Formula & Space group & System & Method & Remark & Result \\
\hline
ordered Hf$_{0.5}$Zr$_{0.5}$O$_2$ & P2$_1$ & point defect Sb$_\text{Hf}$, chemically ordered alloy & r²SCAN with HSE06 band edges & this method missed its lab check & highest stable charge state 1 e; lower limit of the stable charge states -1 e \\
Bi_Mo in free-standing monolayer 2H-MoS$_2$ & - & - & dielectric-dependent range-separated hybrid r²SCAN & a charge is only barely stable & most positive stable charge state 1 e; lower limit of the stable charge-state range -2 e \\
α-Ge & - & point defect Ti$_\text{i}$ & DD-RSH-CAM & a lower state may be missing; a charge may not be stable; a further charge may be stable; this method missed its lab check & highest stable charge state 2 e \\
4H-SiC & P6$_3$mc & point defect Pt$_\text{Si}$, site 2b, first coordination shell 4 × C, average site–C distance 1.89 Å & DD-RSH-CAM & - & highest stable charge state 2 e; lower limit of the stable charge states -2 e \\
cubic BAs & - & point defect S$_\text{As}$ & HSE06 hybrid DFT & a further charge may be stable; this method missed its lab check & highest stable charge state 1 e; lower limit of the stable charge states 0.00 e \\
cubic Sc$_2$O$_3$ & - & point defect W$_\text{Sc}$, Wyckoff 8a site, 6-fold coordinated by O, mean neighbour distance 2.12 Å & HSE06 hybrid DFT & - & highest stable charge state 3 e; lower limit of the stable charge states -1 e \\
monoclinic As$_2$Se$_3$ & P2$_1$/c & point defect N$_\text{i}$ & r²SCAN+rVV10 with HSE06 band edges & a further charge may be stable; a lower state may be missing & highest stable charge state 0.00 e; lower limit of the stable charge states -1 e \\
InAl7N8 & Cm & W on In's site, an ordered alloy & DD-RSH-CAM & - & highest stable charge state 3 e; lower limit of the stable charge states -1 e \\